Computed values

| formula | symmetry | case | functional | remark | result |
|---|---|---|---|---|---|
| NiPtSi4 | P4/mmm | - | PBEsol+DMFT | - | maximum PM-phase persistent d-shell moment 0.040 Bohr magnetons; largest instantaneous d-shell magnetic moment 0.980 Bohr magnetons; m*/m_band 1.030 |
| Sc6SiGe2Br6 | C2/m | - | HSE06+D3(BJ) | - | calculated bandgap energy 0.3 eV |
| Ba2GaAsP | Pmmn, #59 | - | HSE06 | - | calculated bandgap energy 0.0 eV |
| Sc5CO5 | C2/m | neutral O vacancy (site 3 of 3), 33-atom cell, from the pure elements | LDA | doubtful: it includes the strain energy of another functional's geometry | formation energy 7.2 eV |